{"formula": "ordered Mg0.5Cd0.5SiAs2", "sg": "I-4", "xc": "DFT-r2SCAN", "average volume per atom [Å³/atom]": 23.6}
{"formula": "ordered Mg0.25Zn0.75Se", "sg": "P-43m", "xc": "DFT-HSE06", "theoretical Eg (direct) [eV]": 2.58, "ρ [g/cm3]": 4.65, "energy above the convex hull of competing phases [meV/atom]": 12}
{"formula": "LaCrPO6", "sg": "Cc", "case": "temperature: 300", "xc": "DFT-HSE06", "relative weight of the four-phonon channel in the scattering of phonons that carry heat, from HSE06-based Boltzmann transport at 300 K [%]": 5.1, "thermal-conductivity-weighted median phonon mean free path at 300 K from HSE06 BTE calculations [nm]": 16.4}
{"formula": "Fe3ZnC", "sg": "R-3m", "xc": "DFT-r2SCAN", "maximum magnetic moment on an individual atom [μ_B]": 2.42, "magnetization [T]": 0.00, "magnitude of the spin polarisation of the Fermi-level density of states [%]": 0.00, "FM stabilisation energy against the most favourable competing order [meV per magnetic atom]": -96}
{"formula": "Fe2Sc2S5 (iron scandium sulfide)", "sg": "Cmc2_1", "xc": "DFT-HSE06", "theoretical Eg (direct) [eV]": 0.91}
{"formula": "A15 Mo3Ga", "case": "(3 1 0) surface plane", "xc": "DFT-r2SCAN", "work function [eV]": 4.39}
{"formula": "Na-Ga compound NaGa4", "sg": "I4/mmm", "xc": "DFT-r2SCAN", "shear modulus μ [GPa]": 27, "elastic modulus [GPa]": 68}
{"formula": "ilmenite-type zinc metatitanate", "sg": "R-3", "xc": "G0W0 with spin-orbit coupling", "theoretical band gap [eV]": 5.17, "experiment": "band gap = 3.06 eV"}